* Sn$_{9}$Si$_{7}$ in Cmm2, -0.8% (001) biaxial strain: MACE-MPA-0 (machine-learned potential) V/N 28 Å^3/atom
* Cd$_{2}$SeTe in R-3m: PET-OMAD-S (machine-learned potential) formation energy per atom -0.4 eV atom⁻¹
* Cu$_{2}$InAlS$_{4}$ in P-3m1: PBEsol incompressibility 74 GPa
* Zn$_{2}$STe in R3m: PBE0@PBE calculated lowest direct bandgap 1.869 eV
* Hf$_{2}$TiSiO$_{8}$ in I-4m2: PBEsol formation energy per atom -3.2 eV atom⁻¹
* VNiSi in F-43m: MACE-MPA-0 (machine-learned potential) V/N 14 Å^3/atom
* Sn2Ge3SiN8 in C2, +2.4% biaxial strain in the (001) plane: PBE0@PBE calculated bandgap 2.7 eV
* AuGaSe$_{2}$ in I-42m: PBE D(E) averaged from about 0.2 eV below to about 0.2 eV above E$_{F}$ 0.810 states/eV per atom
* Cr$_{5}$Se$_{8}$ in P-3m1, under 2 GPa pressure: LDA magnetic moment per atom 1.0 μ_B/atom
* Pr$_{8}$CoGa$_{3}$ in P6$_{3}$mc: PBE V/N 29 Å^3/atom
* HfZrNb$_{2}$N$_{4}$ in Pmm2, +2% (001) biaxial strain: PET-OMat-S (machine-learned potential) V/N 12 Å^3/atom
* B$_{3}$Al$_{4}$NAs$_{6}$ in R3m: PBEsol formation energy per atom -0.1 eV atom⁻¹